Simulation summary

With DFT-r2SCAN, we obtain for Zr<sub>5</sub>Al<sub>2</sub>Te<sub>2</sub> (zirconium aluminum telluride) in Cmce, no. 64 an absorption cross section per unit volume of a small sphere in water from 400 to 700 nm of 17 μm²/μm³ and an absorption cross section per unit volume of a small sphere in water from 700 to 1350 nm of 6.1 μm²/μm³.
Calculations on Sr2Zn3AlGe4 in P-4m2 with DFT-r2SCAN yield an absorption cross section per unit volume of a small sphere in water from 400 to 700 nm of 11 μm²/μm³ and an absorption cross section per unit volume of a small sphere in water from 700 to 1350 nm of 6.1 μm²/μm³.
Calculations on ZrMnCoP2 in I-4m2 with DFT-r2SCAN yield an absorption cross section per unit volume of a small sphere in water from 400 to 700 nm of 14 μm²/μm³ and an absorption cross section per unit volume of a small sphere in water from 700 to 1350 nm of 6.0 μm²/μm³.
Calculations on Zr<sub>3</sub>Mn<sub>2</sub>Ag intermetallic in P4/mmm, no. 123 with DFT-r2SCAN yield an absorption cross section per unit volume of a small sphere in water from 400 to 700 nm of 19 μm²/μm³ and an absorption cross section per unit volume of a small sphere in water from 700 to 1350 nm of 5.6 μm²/μm³.
With r2SCAN+rVV10, we obtain for Ag<sub>3</sub>TiTe<sub>4</sub> (silver titanium telluride) in P-43m, no. 215 an absorption cross section per unit volume of a small sphere in water from 400 to 700 nm of 10 μm²/μm³ and an absorption cross section per unit volume of a small sphere in water from 700 to 1350 nm of 5.1 μm²/μm³.
With DFT-r2SCAN, we obtain for Ti3RhAl2C in Fd-3m an absorption cross section per unit volume of a small sphere in water from 400 to 700 nm of 16 μm²/μm³ and an absorption cross section per unit volume of a small sphere in water from 700 to 1350 nm of 6.0 μm²/μm³.
With DFT-r2SCAN, we obtain for Ta<sub>2</sub>VMn intermetallic in P4/mmm, no. 123 an absorption cross section per unit volume of a small sphere in water from 400 to 700 nm of 10 μm²/μm³ and an absorption cross section per unit volume of a small sphere in water from 700 to 1350 nm of 5.0 μm²/μm³.
With DFT-r2SCAN, we obtain for YRhAs in Pnma an absorption cross section per unit volume of a small sphere in water from 400 to 700 nm of 13 μm²/μm³ and an absorption cross section per unit volume of a small sphere in water from 700 to 1350 nm of 5.4 μm²/μm³.
With DFT-r2SCAN, we obtain for MgHfIrPd intermetallic in F-43m, no. 216 an absorption cross section per unit volume of a small sphere in water from 400 to 700 nm of 24 μm²/μm³ and an absorption cross section per unit volume of a small sphere in water from 700 to 1350 nm of 4.8 μm²/μm³.
Calculations on Sr<sub>3</sub>Y<sub>3</sub>ScTe<sub>8</sub> (strontium yttrium scandium telluride) in R-3m, no. 166 with r2SCAN+rVV10 yield an absorption cross section per unit volume of a small sphere in water from 400 to 700 nm of 6.2 μm²/μm³ and an absorption cross section per unit volume of a small sphere in water from 700 to 1350 nm of 9.3 μm²/μm³.
Calculations on Cu<sub>3</sub>Ag intermetallic in C2/c, no. 15 with DFT-r2SCAN yield an absorption cross section per unit volume of a small sphere in water from 400 to 700 nm of 31 μm²/μm³ and an absorption cross section per unit volume of a small sphere in water from 700 to 1350 nm of 0.83 μm²/μm³.
Calculations on YPd<sub>3</sub>Si (yttrium palladium silicide) in P4mm, no. 99 with DFT-r2SCAN yield an absorption cross section per unit volume of a small sphere in water from 400 to 700 nm of 22 μm²/μm³ and an absorption cross section per unit volume of a small sphere in water from 700 to 1350 nm of 4.4 μm²/μm³.